First-principles data

* W(110) (bare) against a-Si3N4 terminated by NH2 at 4.3 per nm² and NH at 4.3 per nm², initial uptake of HfCl4 after the inhibitor isopropanol (100 Pa; a full layer wherever it stays), precursor pressure of 10 Pa: transition-state theory on rev-vdW-DF2//r2SCAN+rVV10 (no better than guessing on published processes) (remark: this method missed its lab check on sticking probabilities; first steps on ideal surfaces, not a film's selectivity; one patch of a glass that a learned potential made; the limits are for a further step that takes 1 s or no time; the slab has a lower form; this approach missed its lab check on selectivity; uptake on Si3N4 is rough; uptake on W(110) is rough) lower bound on the uptake rate on W(110) relative to that on Si3N4 at 350 °C, as log10 -12.6, log10(uptake rate on W(110) / uptake rate on Si3N4) at 350 °C, upper limit -11.3